Simulation summary

| Crystal | Space group | Case | Functional | Result |
|---|---|---|---|---|
| Pb2Si5C | P3m1 | lattice fixed to that of Sn2Si5C | DFT-r2SCAN | N(E) within ~0.2 eV of EF 0.282 states/eV per atom |
| Ti4Ni4GeSi3 | Pm | -1% uniaxial strain along [100] | DFT-PBEsol | N(E) within ~0.4 eV of EF 0.539 states/eV per atom; total energy per atom referenced to zero strain 0.969 meV per atom; σ_uniaxial (tensile > 0) -2.281 GPa |